Computed values

Compound  Space group  Functional  Elastic constant C12 [GPa]  Elastic constant C13 [GPa]  Elastic constant C33 [GPa]  Elastic constant C44 [GPa]  Largest spin moment on one atom [μB]  Poisson's ratio (Hill average)
Mn1 Pt2 Sc1  I4/mmm  PBEsol  119.6  146.3  266.5  92.15  3.817  0.309
Hf1 Mn2 Nb1  P4/mmm  PBEsol  113.8  116.2  373.2  58.47  0.320  0.323